the manganese hafnium sulfide MnHfS2 [P6_3/mmc, no. 194] was studied in r2SCAN, where its highest magnetic moment on any atom equals 4.10 Bohr magnetons, its magnetization equals 0.00 T, its magnitude of the spin polarisation P at the Fermi energy equals 0.0 % and its E(lowest non-FM order) − E(FM) equals -80 meV per magnetic atom.
the silver iron vanadium oxide AgFe2VO6 [I2_12_12_1, no. 24] was studied in PBE, where its volume equals 17 A^3/atom.